Computed values

[revPBE] Si4C3Ge [No. 115]: density of states within about 0.2 eV of the Fermi level = 0.177 states/eV per atom
[PBEsol] ordered Ta0.5Nb0.5C [No. 187], shear strain of +3% between the [11-20] and [1-100] directions: density of states within about 0.2 eV of the Fermi level = 0.806 states/eV per atom, mean Fermi velocity = 3.420 10⁵ m/s, energy relative to the unstrained cell = 5.090 meV/atom, shear stress = 4.839 GPa
[PBE] Ni3Sn4 [No. 12]: density of states within about 0.2 eV of the Fermi level = 0.460 states/eV per atom
[PBE] W5Ni [No. 65], under 7.5 GPa: density of states within about 0.2 eV of the Fermi level = 0.796 states/eV per atom
[PBEsol] Ni3Au3Sn2 [No. 6], same cell size and shape as Ni3Cu3Sn2: density of states within about 0.2 eV of the Fermi level = 0.429 states/eV per atom
[PBE] NaMg4Sc [No. 216], uniaxially strained by +2.4% along [111], zero transverse strain: density of states within about 0.2 eV of the Fermi level = 0.800 states/eV per atom
[PBEsol] ordered Sn3P0.5As1.5 [No. 166], under 2 GPa (remark: doubtful): density of states within about 0.2 eV of the Fermi level = 0.298 states/eV per atom
[PBEsol] ZrTiWSi6 [No. 3], (001) plane strained biaxially by +0.75%: density of states within about 0.2 eV of the Fermi level = 0.260 states/eV per atom, energy relative to the unstrained cell = 2.136 meV/atom, mean in-plane stress, positive in tension = 3.148 GPa
[PBE] W3GeSi5 [Cm], +3% uniaxial strain along [010], other dimensions held (remark: doubtful): density of states within about 0.2 eV of the Fermi level = 0.108 states/eV per atom
[r²SCAN] MnP-type NiSi [Pnma]: density of states within about 0.2 eV of the Fermi level = 0.273 states/eV per atom
[LDA (VWN)] rhombohedral antimony [No. 166] (remark: doubtful: the k-mesh, or the interpolation on it, may be too coarse): density of states within about 0.2 eV of the Fermi level = 0.068 states/eV per atom
[PBE] WO2Br [P4/mmm]: density of states within about 0.2 eV of the Fermi level = 0.445 states/eV per atom, mean Fermi velocity = 5.837 10⁵ m/s